According to r2SCAN+rVV10, hexagonal Y₃Rh₂AgIn₃ (No. 189) has a formation energy of -0.73 eV per atom. According to PBEsol, the cubic TiVCoAl (110) surface (No. 216) (thickness t = 8.4 Å) has a work function of 4.45 eV. At the HSE06 level, a substitutional Cd impurity at the Mg site in cubic Mg₂Pt₆B (No. 225) (1 of 8 replaced) shows a substitution energy of 1.44 eV. According to PBEsol, the orthorhombic Sr₂SiO₄ (010) surface (No. 70) (thickness t = 10.2 Å) has an electron affinity of 2.22 eV. At the r2SCAN+SOC level, a neutral Ca-on-Pt antisite in monoclinic Ca₃Pt₂Ga₉ (No. 12) (relative to the pure elements, supercell of 28 atoms) (remark: doubtful: it includes the strain energy of another functional's geometry) shows a formation energy of 1.91 eV. According to LDA, the tetragonal TiGeO₄ (100) surface (No. 119) (thickness t = 5.6 Å) has an ionization energy of 6.97 eV. At the r2SCAN level, neutral N at an interstitial site in tetragonal MnPt₇Ge₂Bi₂ (No. 139) (relative to the pure elements, supercell of 24 atoms) shows a formation energy of 1.80 eV. At the r2SCAN level, orthorhombic Ti₅ReMo₂ (No. 25) shows a density of 7.938 g/cm³, a mean distance to the nearest neighbour of 2.681 Å, a lattice constant a of 3.155 Å, a lattice constant b of 6.345 Å, a lattice constant c of 6.451 Å and a mean distance from Mo to its 8 nearest neighbours of 2.702 Å.